1. rhombohedral SnInSbTe₄ (R3m, No. 160), two-dimensional (2D) nanosheet, 2 layers: HSEsol calculated direct band gap 0.684 eV
2. GaSF (Pnnm), sheet, 4 layers: HISS calculated direct band gap 5.393 eV
3. (010) monoclinic RbCl₂F surface (Cm, No. 8), 6.9 Å film: HISS calculated direct band gap 5.038 eV
4. (11-20) rhombohedral CsIF₆ surface (R-3, No. 148), 4.1 Å film: HLE16 calculated direct band gap 4.239 eV
5. (001) orthorhombic BaNiSi surface (Cmce, No. 64), 3.8 Å film: r2SCAN calculated direct band gap 0.602 eV
6. (100) wurtzite-derived orthorhombic ZnSnN₂ surface (Pna2₁, No. 33), 8.8 Å film: HSE06 calculated direct band gap 0.870 eV
7. (010) orthorhombic MgCdZnTe₃ surface (Imm2, No. 44), 8.9 Å film: HSE06 calculated direct band gap 2.628 eV
8. tetragonal Al₂BP₂As (I-4m2, No. 119): HSE06 calculated direct band gap 1.632 eV, harmonic mean of the directional hole effective masses 0.300 m_e
9. Rb2AgCoCl6 (P-3m1), (10-10) surface, 11.8 Å film: N12-SX calculated direct band gap 2.796 eV
10. corundum-type Ga₂O₃: PBEsol calculated direct band gap 2.953 eV [expt.: smallest direct gap = 5.3 eV (α (corundum))]
11. monoclinic HfZrS₂Se₂ (Cm, No. 8): HSE06+D3 calculated direct band gap 1.438 eV
12. rhombohedral RbLaS₂ (R-3m, No. 166): r2SCAN+D4 calculated direct band gap 3.224 eV
13. monoclinic In₄AlP₂Sb₃ (Cm, No. 8): r2SCAN calculated direct band gap 0.290 eV
14. (010) monoclinic Bi₂Te₂Se surface (P2₁/m, No. 11), 10.8 Å film: BLYP (remark: doubtful: the cell's symmetry or starting geometry may have kept it from a lower structure) calculated direct band gap 0.410 eV [expt.: bulk Bi2Te2Se (R-3m): band gap = 0.3 eV]
15. (100) tetragonal RbLi₂F₃ surface (I4/mmm, No. 139), 9.6 Å film: HSE06 calculated direct band gap 7.572 eV
16. (100) tetragonal CsRb₄Br₅ surface (I4/mmm, No. 139), 9.8 Å film: HISS+SOC calculated direct band gap 5.169 eV
17. (100) tetragonal In₄AlP₄As surface (I-4m2, No. 119), 4.1 Å film: HSE06 calculated direct band gap 2.318 eV
18. (11-20) hexagonal RbY₂TlS₄ surface (P-6m2, No. 187), 10.0 Å film: HSE06 calculated direct band gap 3.021 eV
19. Tl2HgBr4 (C2/m): HSEsol calculated direct band gap 2.816 eV
20. triclinic CsGeTaS₅ (P-1, No. 2): r2SCAN calculated direct band gap 1.377 eV
21. (001) monoclinic LiBeN surface (P2₁/c, No. 14), 9.4 Å film: HSE06 calculated direct band gap 2.899 eV
22. Rb2CaSn2Se4 (C2/m): HSE06 calculated direct band gap 1.276 eV
23. rhombohedral BaTiF₆ (R-3m, No. 166): HISS+SOC calculated direct band gap 7.958 eV
24. (100) tetragonal Li₂BaSiTe₄ surface (I-42m, No. 121), 11.2 Å film: PBEsol calculated direct band gap 1.210 eV
25. (010) monoclinic Sn₂Te₅ surface (C2/m, No. 12), 8.6 Å film: PBEsol (remark: doubtful: the gap is so narrow that the bands may be crossed or inverted) calculated direct band gap 0.222 eV
26. monoclinic Hg₃ZnS₄ (Cm, No. 8): HSE06 calculated direct band gap 0.883 eV, harmonic mean of the directional hole effective masses 0.229 m_e
27. (110) cubic Ca₂Sn surface (Fm-3m, No. 225), 10.6 Å film: HSE06 calculated direct band gap 1.037 eV [expt.: bulk Ca2Sn (Pnma): band gap = 0.9 eV (298 K, from conductivity slope or optical absorption edge, not stated which)]
28. Hg3S2Se (Cc), (010) surface, 6.3 Å film: r2SCAN calculated direct band gap 1.076 eV
29. (010) orthorhombic CsBF₄ surface (Pnma, No. 62), 8.7 Å film: HSE06 calculated direct band gap 8.905 eV
30. monoclinic ZrSeTe (P2₁/m, No. 11), two-dimensional (2D) nanosheet, 2 layers: HSE06+D3(BJ) calculated direct band gap 0.455 eV
31. (110) tetragonal AlNbO₄ surface (I4₁md, No. 109), 9.1 Å film: r2SCAN calculated direct band gap 3.025 eV
32. trigonal KLi₂LuSb₂ (P-3m1, No. 164): HSEsol calculated direct band gap 1.678 eV, harmonic mean of the directional hole effective masses 0.202 m_e